crystal  symmetry  theory  remark  result  expt.
trigonal Tl$_2$CuNiCl$_6$  P-3m1  r2SCAN meta-GGA  doubtful  degree of spin polarisation around E$_F$ -99.98 %  -
Ta4Rh  I4/m  TM  -  density of states N(E) averaged over approximately E$_F$ ± 0.2 eV 0.692 states/eV per atom  -
monoclinic TaNb$_4$CrC$_3$  Cm  SevenNet-0 (machine-learned potential)  -  bulk modulus 199 GPa  -
rock-salt CdO  -  HSE03  -  theoretical energy band gap 0.65 eV  optical gap 2.1 eV (mostly optical gaps, may exceed electronic gap)